DFT results

With PBEsol, we obtain for random substitution of carbon by oxygen in titanium carbide (TiC) [Fm-3m, cubic] (c = 5.8/100 per lattice site, or 12% relative to C sites only) a density of states at the Fermi level of 0.21 states/(eV atom).
With rev-vdW-DF2//r2SCAN+rVV10, we obtain for the reaction N-H* + Ru(EtCp)(NC4H4) → N-Ru(EtCp)* + pyrrole (Ru(EtCp)(NC4H4) = (ethylcyclopentadienyl)(pyrrolyl)ruthenium) at a full inhibitor layer of acetic acid (bound by AcOH + NH2* → C2H3O2* + NH3; 4.3 per nm²), less one molecule per cell, on amorphous Si3N4, surface groups: 4.3 NH2/nm² + 4.3 NH/nm² (1.16 nm² surface unit cell) (remark: not checked against measurements; its edge-sharing tetrahedra may be unusually reactive; one patch of a glass that a learned potential made; the slab has a lower form) a transition-state energy (relative to the separated reactants) of 1.20 eV, an activation barrier (from the adsorbed state) of 2.10 eV, a shift of the transition-state energy by the inhibitor (inhibited less uninhibited surface, each at its best site) of 0.89 eV, a reaction energy (from the separated reactants to the adsorbed products) of 1.10 eV and a reaction energy (from the separated reactants to the separated products) of 2.05 eV.